## HfO2:Gd (6.25 cat%) in the monoclinic P21/c phase with compensating V_O on 1.56% of sites, epitaxially strained to the (111) plane of the polar phase at +3% biaxial strain, in its own lowest-energy orientation, single Hf30Gd2O63 SQS
r2SCAN+rVV10 results
average Bader charge of Gd: 2.20 e
average Bader charge of Hf: 2.72 e
average Bader charge of O: -1.36 e

## ZrO2:Gd (6.25 cat%) in the monoclinic P21/c phase with compensating V_O on 1.56% of sites, epitaxially strained to the (001) plane of the polar phase at -1% biaxial strain, in its own lowest-energy orientation, single Zr30Gd2O63 SQS
r2SCAN+rVV10 results
average Bader charge of Gd: 2.19 e
average Bader charge of Zr: 2.67 e
average Bader charge of O: -1.34 e

## Hf0.5Zr0.5O2:Gd (6.25 cat%) in the monoclinic P21/c phase with compensating V_O on 1.56% of sites, epitaxially strained to the (111) plane of the polar phase at +3% biaxial strain, in its own lowest-energy orientation, single Hf15Zr15Gd2O63 SQS
r2SCAN+rVV10 results
average Bader charge of Gd: 2.20 e
average Bader charge of Hf: 2.72 e
average Bader charge of Zr: 2.68 e
average Bader charge of O: -1.35 e